Calculated properties

DFT (PBE) gives rhombohedral LaGdH₆ in R-3m a maximum local spin moment of 6.726 μ_B.